Q: What does RPBE give for the (0001) surface of HfNbGaC [P-3m1] (slab: large)?
A: The ΔE_ads(CO) at the RPBE level is -2.36 eV.

Q: What does HSE06 give for CeTi2O5 [Pmmn]?
A: The density ρ is 4.83 g/cm^3 and the formation energy with respect to competing phases is 29 meV atom⁻¹.

Task: estimate the the study of doping limits (r2SCAN, against HSE06's band edges) result for Ag2BeGeS4 [I-4].
Answer: n-type doping limit below the conduction band minimum 0.968 eV and lowest Fermi level attainable by p-type doping, referenced to the VBM 0.28 eV

Q: What does r2SCAN, from the Fermi surface give for FeCo4Al [C2/m]?
A: The mean plasma energy ħω_p is 5.72 eV.

Q: What does r²SCAN give for Sc35AlSb18P18 [P3m1]?
A: The bulk modulus is 85 GPa.

Task: estimate the r²SCAN result for Ba3OsN3 [P63/m].
Answer: highest magnetic moment on any atom 0.50 μ_B, net magnetization 0.00 T and energy gain of the FM state over the most stable alternative spin configuration -52 meV per magnetic atom

Q: What does r²SCAN give for TaCo3Ga2 [P-3m1]?
A: The bulk modulus is 204 GPa.

Q: What does r2SCAN+rVV10 give for Na3MoN3 [Cc]?
A: The bulk modulus is 59 GPa.